Calculated properties

At the PBEsol+DMFT level, AgCo$_{7}$ (P$\bar{6}$m2, No. 187) shows a largest lasting moment of a d shell in the paramagnet of 1.014 μB, a largest instantaneous moment of a d shell of 1.678 μB and a mass enhancement of the quasiparticles of 2.838.
According to PBEsol+DMFT, rock-salt NbC (Fm-3m) has a largest lasting moment of a d shell in the paramagnet of 0.047 μB, a largest instantaneous moment of a d shell of 1.654 μB and a mass enhancement of the quasiparticles of 1.056.
According to PBEsol+DMFT, Fe$_{6}$InSb (P4/mmm, No. 123) (+1.2% biaxial strain in the (001) plane) has a largest lasting moment of a d shell in the paramagnet of 2.039 μB and a largest instantaneous moment of a d shell of 2.444 μB.
At the PBEsol+DMFT level, MnFe (C2/m) shows a largest lasting moment of a d shell in the paramagnet of 0.383 μB, a largest instantaneous moment of a d shell of 2.073 μB and a mass enhancement of the quasiparticles of 1.498.
According to PBEsol+DMFT, Fe$_{4}$CoZn$_{5}$ (P4/mmm, No. 123) has a largest lasting moment of a d shell in the paramagnet of 1.895 μB and a largest instantaneous moment of a d shell of 2.322 μB.
According to PBEsol+DMFT, Cu2SiSe4 (I-42m) (+2.4% biaxial strain in the (110) plane, other dimensions held) has a largest lasting moment of a d shell in the paramagnet of 0.028 μB, a largest instantaneous moment of a d shell of 0.434 μB and a mass enhancement of the quasiparticles of 1.012.
According to PBEsol+DMFT, Sr$_{2}$FeNbO$_{6}$ (I4/m, No. 87) (remark: not the ground state) has a largest lasting moment of a d shell in the paramagnet of 4.674 μB and a largest instantaneous moment of a d shell of 4.705 μB.
According to PBEsol+DMFT, Fe3Sn (P63/mmc) (-0.5% biaxial strain in the (10-10) plane) has a largest lasting moment of a d shell in the paramagnet of 1.641 μB, a largest instantaneous moment of a d shell of 2.246 μB and a mass enhancement of the quasiparticles of 4.251.
According to PBEsol+DMFT, TiGe (Cmmm, No. 65) has a largest lasting moment of a d shell in the paramagnet of 0.120 μB, a largest instantaneous moment of a d shell of 1.603 μB and a mass enhancement of the quasiparticles of 1.170.
At the PBEsol+DMFT level, V$_{11}$Co (Immm, No. 71) (-1.2% uniaxial strain along [001]) shows a largest lasting moment of a d shell in the paramagnet of 0.248 μB, a largest instantaneous moment of a d shell of 1.904 μB and a mass enhancement of the quasiparticles of 1.305.
At the PBEsol+DMFT level, PtNi$_{3}$S$_{6}$ (R32, No. 155) shows a largest lasting moment of a d shell in the paramagnet of 0.298 μB, a largest instantaneous moment of a d shell of 1.133 μB and a mass enhancement of the quasiparticles of 1.349.
At the PBEsol+DMFT level, Rh$_{2}$Au (P$\bar{3}$m1, No. 164) shows a largest lasting moment of a d shell in the paramagnet of 0.188 μB, a largest instantaneous moment of a d shell of 1.317 μB and a mass enhancement of the quasiparticles of 1.263.
According to PBEsol+DMFT, Mn$_{8}$CoNi$_{3}$Al$_{4}$ (P$\bar{4}$3m, No. 215) (-0.8% uniaxial strain along [110]) has a largest lasting moment of a d shell in the paramagnet of 2.543 μB and a largest instantaneous moment of a d shell of 2.975 μB.
At the PBEsol+DMFT level, Nb2GaC (R-3m) shows a largest lasting moment of a d shell in the paramagnet of 0.067 μB, a largest instantaneous moment of a d shell of 1.695 μB and a mass enhancement of the quasiparticles of 1.074.
At the PBEsol+DMFT level, MnSb2O6 (P42/mnm) (remark: not the ground state) shows a largest lasting moment of a d shell in the paramagnet of 4.810 μB and a largest instantaneous moment of a d shell of 4.829 μB.
According to PBEsol+DMFT, Mn$_{5}$ZnGa$_{4}$ (P4/mmm, No. 123) (+2.4% biaxial strain in the (001) plane, other dimensions held) has a largest lasting moment of a d shell in the paramagnet of 2.869 μB and a largest instantaneous moment of a d shell of 3.170 μB.
At the PBEsol+DMFT level, FeIr$_{2}$Zn (P4/mmm, No. 123) (remark: not the ground state) shows a largest lasting moment of a d shell in the paramagnet of 1.243 μB, a largest instantaneous moment of a d shell of 2.123 μB and a mass enhancement of the quasiparticles of 2.290.
According to PBEsol+DMFT, Ba$_{3}$FeTa$_{2}$O$_{9}$ (P$\bar{3}$m1, No. 164) (+1.5% biaxial strain in the (0001) plane) has a largest lasting moment of a d shell in the paramagnet of 3.850 μB and a largest instantaneous moment of a d shell of 3.873 μB.
According to PBEsol+DMFT, NbSiSe (P4/nmm, No. 129) has a largest lasting moment of a d shell in the paramagnet of 0.093 μB, a largest instantaneous moment of a d shell of 1.705 μB and a mass enhancement of the quasiparticles of 1.093.
At the PBEsol+DMFT level, Lu$_{2}$CuO$_{4}$ (I4/mmm, No. 139) shows a largest lasting moment of a d shell in the paramagnet of 0.234 μB, a largest instantaneous moment of a d shell of 0.800 μB and a mass enhancement of the quasiparticles of 2.098.
According to PBEsol+DMFT, Fe$_{5}$Ir (Cmmm, No. 65) has a largest lasting moment of a d shell in the paramagnet of 2.072 μB and a largest instantaneous moment of a d shell of 2.494 μB.
According to PBEsol+DMFT, Fe$_{4}$Pt$_{3}$Mn (Pmmm, No. 47) has a largest lasting moment of a d shell in the paramagnet of 3.561 μB and a largest instantaneous moment of a d shell of 3.729 μB.
According to PBEsol+DMFT, Ti$_{2}$VS$_{4}$Te$_{2}$ (P3m1, No. 156) has a largest lasting moment of a d shell in the paramagnet of 0.794 μB, a largest instantaneous moment of a d shell of 2.024 μB and a mass enhancement of the quasiparticles of 1.559.
At the PBEsol+DMFT level, C$_{12}$H$_{11}$Cl$_{3}$CoN$_{6}$ (P$\bar{1}$, No. 2) (at 2 GPa) shows a largest lasting moment of a d shell in the paramagnet of 2.826 μB and a largest instantaneous moment of a d shell of 2.860 μB.